Within DD-PBE0 on HSE06 geometries, the Si_{Al}–V_{N} complex in wurtzite AlN (charge -3, spin 1/2, about Cs symmetry, nucleus: Al with 4 N at 1.81 to 1.93 Å, 3.24 Å from the atom with the most spin, mean of 2 alike) (remark: the isotropic part lacks core polarization) is found to have an isotropic ²⁷Al hyperfine coupling a of -4.61 MHz and an axial ²⁷Al hyperfine coupling b (A∥ = a + 2b) of 0.24 MHz.
Within r2SCAN on HSE06 geometries, C on Al's site next to F on O's site in α-Al2O3 in R-3c (charge +1, spin 1/2, about C1 symmetry, nucleus: Al with 5 O at 1.83 to 2.13 Å and 1 F at 1.85 Å, 3.17 Å from the atom with the most spin) (remark: the isotropic part lacks core polarization) is found to have an isotropic ²⁷Al hyperfine coupling a of 19.4 MHz and an axial ²⁷Al hyperfine coupling b (A∥ = a + 2b) of 1.57 MHz.